Simulation summary

According to PBEsol with a finer k-mesh on r²SCAN+rVV10 geometries, (001)-oriented polar orthorhombic Hf0.5Zr0.5O2 (space group Pca2_1) between short-circuited (110)-oriented tungsten electrodes (abrupt single-domain model, ordered alloy of 8 cation layers, bcc W coherently strained to the film, cubic fluorite as the polarization reference, 1/2 ML of H added at the top interface (1 ML = one per outermost cation)) (remark: not checked against measurements) has an up-polarity energy with respect to down polarity of -0.13 J/m2.